DFT results

formula & symmetry & system & functional & m_e* [m_0] \\
\hline
Si2Ge2N4SO & No. 8 & (2,2) superlattice & PBEsol & 0.39 \\
gadolinium vanadate (GdVO4) & No. 141 & - & HSE06 & 1.02 \\
Rb2HfF4Br2 & C2/m & - & r2SCAN & 3.39 \\
SnSeS & No. 156 & (4,4) superlattice & rev-vdW-DF2 & 0.30 \\